Simulation summary

hybrid DFT (HSE06) predicts that monoclinic Br2Hg2S2Sn [P21/c, #14] has a calculated E_g (direct) of 2.84 eV, a calculated band-gap energy (incl. SOC) of 2.67 eV and a calculated lowest direct energy gap with spin–orbit effects of 2.82 eV.
hybrid DFT (HSE06) predicts that La2GeBr2 [R-3m] has a calculated E_g (direct) of 0.86 eV and a calculated band-gap energy (incl. SOC) of 0.68 eV.